r2SCAN + Landauer transport gives 3.5 S atoms per nm² between two hcp Ru(0001) crystals (lower layer first, close-packed rows parallel) (remark: this method missed its lab check on sharp joins of pure metals; an idealized interface) a Sharvin-corrected specific resistance of 0.379 fΩ m², a mean electron reflection probability of 39.1 % and a specific Landauer conductance (per unit area) of 1.033 ×10¹⁵ S/m².
LAK + Landauer transport gives the Σ75 (7-51)[11-2] symmetric tilt grain boundary in rock-salt TiN (remark: the same calculation in r2SCAN missed its lab check on pure metals' clean boundaries) a Sharvin-corrected specific resistance of 0.793 fΩ m², a mean electron reflection probability of 50.0 % and a specific Landauer conductance (per unit area) of 0.6304 ×10¹⁵ S/m².
r2SCAN + Landauer transport gives the Σ13 (001) twist grain boundary in fcc Al (remark: this method missed its lab check) a Sharvin-corrected specific resistance of 0.231 fΩ m², a mean electron reflection probability of 25.2 % and a specific Landauer conductance (per unit area) of 1.095 ×10¹⁵ S/m².
PBEsol + Landauer transport gives the Σ49 (9-14)[11-2] symmetric tilt grain boundary in fcc Rh (remark: the same calculation in r2SCAN missed its lab check) a Sharvin-corrected specific resistance of 0.425 fΩ m², a mean electron reflection probability of 49.9 % and a specific Landauer conductance (per unit area) of 1.173 ×10¹⁵ S/m².